Computed values

1. LiNbO3-type lithium tantalate, cadmium incorporated on the tantalum sublattice: HSE06 hybrid DFT (remark: this charge state isn't settled) distance from the Cd atom to its nearest neighbour, O (charge -3) 2.15 Å, displacement of the Cd atom from the lattice site (charge -3) 0.06 Å